Computed values

Calculations on Ti$_{3}$Mn$_{3}$SiAs$_{2}$ (No. 189) with DFT (r2SCAN) yield a Ti 3d contribution to N(E$_{F}$) in states per eV per Ti atom of 0.71, a Mn 3d contribution to N(E$_{F}$) in states per eV per Mn atom of 0.49, a Si 3p contribution to N(E$_{F}$) in states per eV per Si atom of 0.15, an As 4s contribution to N(E$_{F}$) in states per eV per As atom of 0.004 and an As 4p contribution to N(E$_{F}$) in states per eV per As atom of 0.048.
Calculations on Hf$_{4}$VRu$_{5}$ (No. 123) with DFT (r2SCAN) yield a Hf 5d contribution to N(E$_{F}$) in states per eV per Hf atom of 0.16, a V 3d contribution to N(E$_{F}$) in states per eV per V atom of 0.71 and a Ru 4d contribution to N(E$_{F}$) in states per eV per Ru atom of 0.21.
Calculations on Zr2As (Pnma) with DFT (r2SCAN) yield a Zr 4d contribution to N(E$_{F}$) in states per eV per Zr atom of 0.93, an As 4s contribution to N(E$_{F}$) in states per eV per As atom of 0.013 and an As 4p contribution to N(E$_{F}$) in states per eV per As atom of 0.10.
Calculations on Ru$_{2}$ZnAl$_{3}$ (No. 123) with DFT (r2SCAN) yield a Ru 4d contribution to N(E$_{F}$) in states per eV per Ru atom of 0.29, a Zn 3d contribution to N(E$_{F}$) in states per eV per Zn atom of 0.016 and an Al 3p contribution to N(E$_{F}$) in states per eV per Al atom of 0.18.